Compound	Space group	Case	Method	Remark	Result
Fe7Co	Im-3m, no. 229	aluminum in an interstitial position (Al_i)	r²SCAN	with one Fe atom pushed out of its site	partial atomic volume of a single added Al atom 21.9 Å³
NaPrSe2	R-3m, no. 166	aluminum in an interstitial position (Al_i)	r2SCAN+rVV10	4f moments left out	partial atomic volume of a single added Al atom 8.5 Å³; change in total magnetic moment of the cell on adding one Al atom 0.00 Bohr magnetons
Pt7Au	Fm-3m, no. 225	aluminum in an interstitial position (Al_i)	r²SCAN	-	partial atomic volume of a single added Al atom 23.5 Å³; change in total magnetic moment of the cell on adding one Al atom 2.97 Bohr magnetons
InGaN2	Pmc21, no. 26	aluminum in an interstitial position (Al_i)	r²SCAN	-	partial atomic volume of a single added Al atom 22.5 Å³; change in total magnetic moment of the cell on adding one Al atom 0.00 Bohr magnetons